First-principles data

| compound | space group | method | ΔHf [eV/atom] |
|---|---|---|---|
| AlCoScB6 | No. 51 | r²SCAN | -0.47 |